{"formula": "C1 Si2(100) surface", "sg": "Imm2, #44", "case": "t_film = 6.4 Å", "xc": "RPBE", "IP [eV]": 5.0}
{"formula": "Al5 As2 P2 Sb1(010) surface", "sg": "Imm2, #44", "case": "t_film = 4.0 Å", "xc": "LDA", "IP [eV]": 5.1}
{"formula": "galena (PbS)", "sg": "Fm-3m, #225", "case": "(001) surface plane, t_film = 5.9 Å", "xc": "PBEsol", "IP [eV]": 4.4, "experiment": "PbS (Fm-3m): ionisation energy = 5 eV (photoemission threshold)"}
{"formula": "Cd2 Mg1 Te4 Zn1(010) surface", "sg": "Cm, #8", "case": "t_film = 11.5 Å", "xc": "PBE", "IP [eV]": 5.4}
{"formula": "O5 Ta2(010) surface", "sg": "Cmmm, #65", "case": "t_film = 13.1 Å", "xc": "SCAN", "IP [eV]": 5.9}
{"formula": "Ga3 S1 Se2", "case": "free-standing 2D crystal", "xc": "PBE0@PBE", "IP [eV]": 6.8}
{"formula": "S4 Sn1 Zr1", "sg": "P2/m, #10", "case": "free-standing 2D crystal, 3L", "xc": "LDA", "IP [eV]": 6.7}
{"formula": "As1 Ga1 In1 N1(11-20) surface", "sg": "P3m1, #156", "case": "t_film = 3.7 Å", "xc": "RPBE+D3", "IP [eV]": 4.9}